First-principles data

Q: What does GGA-PBEsol give for the (20-23) twin boundary in WC-type WC (remark: not checked against measurements)?
A: The work of separation is 6.04 J/m².

Task: estimate the RPBE result for the Σ21 coincidence site lattice (541)[-111] symmetric tilt boundary in face-centred cubic Ag (remark: not checked against measurements; may depend on the cell's size).
Answer: work of separation 0.96 J/m²

Q: What does r²SCAN give for the Σ61 (954)[-111] symmetric tilt grain boundary in bcc W (remark: not checked against measurements)?
A: The work of separation is 5.67 J/m².

Task: estimate the r²SCAN result for the Σ21 (111) twist grain boundary in fcc Rh (remark: not checked against measurements).
Answer: work of separation 3.87 J/m²